Simulation summary

At the r2SCAN meta-GGA level, the Ge–a-Y2Zr2O7 interface (remark: a learned potential made the glass; this method failed its lab check) shows a ρ (insulator) of 5.109 g/cc and a gate dielectric optical permittivity ε_opt of 4.062. According to r2SCAN+rVV10, the hexagonal Hf3Al3C5(0001)/cubic Cu3Au(111) interface has a W_sep of 2.80 J m⁻², a shortest nearest-neighbor distance across the interface of 2.43 angstrom and a contact potential of -2.23 eV. At the r2SCAN+rVV10 level, YOF(0001) covered by Al(001) shows an interlayer distance at the interface of 2.19 angstrom. At the dielectric-dependent PBE0 level, amorphous Lu0.8Si0.2O1.6 on GaAs (remark: a learned potential made the glass; this method failed its lab check) shows a calculated energy gap of the insulator of 6.092 eV. According to r2SCAN+rVV10, the cubic GaP(110)/rhombohedral BaTiO3(11-20) interface has a W_sep of 1.25 J m⁻², a shortest nearest-neighbor distance across the interface of 1.97 angstrom and an interface dipole of 2.18 eV. At the r2SCAN meta-GGA level, Ta on Si(110) shows an interface energy E_int of 0.28 J m⁻². At the r2SCAN+rVV10 with HSE06 band edges level, a cubic CoAl2O4(100)/tetragonal BaWO4(001) stack shows a valence band lineup (CoAl2O4 measured from BaWO4) of 2.01 eV and a conduction band lineup (CoAl2O4 measured from BaWO4) of 0.88 eV. According to r2SCAN meta-GGA, the largely disordered TlW–a-HfSiO4 interface (remark: a learned potential made the glass) has a work function of the metal surface exposed by separating the interface of 3.782 eV and a W_sep (unrelaxed) of 0.912 J m⁻². At the r2SCAN+rVV10 with HSE06 band edges level, I41/amd YSi2(001) on F-43m YPtSb(110) (remark: this method failed a lab check: a barrier's change between two metals on one substrate) shows an electron barrier height of 0.64 eV and a hole barrier height of 0.00 eV. At the r2SCAN+rVV10 with HSE06 band edges level, a rhombohedral BiI3(01-12)/tetragonal BaSrTi2O6(110) [perovskite (100)] stack shows a valence band lineup (BiI3 measured from BaSrTi2O6) of 1.72 eV. According to r2SCAN+rVV10 with HSE06 band edges, P63mc BeO(11-20) on P3121 Te(10-10) has a valence band lineup (BeO measured from Te) of -3.75 eV and a conduction band lineup (BeO measured from Te) of 5.43 eV. At the r2SCAN+rVV10 level, the cubic Cs2TeCl6(110)/α-Ge3N4(10-10) interface shows a W_sep of 0.69 J m⁻², a shortest nearest-neighbor distance across the interface of 2.18 angstrom and an interface dipole of -0.43 eV.